formula	space group	case	method	volume [Å³ per atom]
Mg3Cd2HgSe6	P3m1	at 8 GPa	PBEsol	24.1
Pd5Zn	P4/mmm	-	r2SCAN	14.7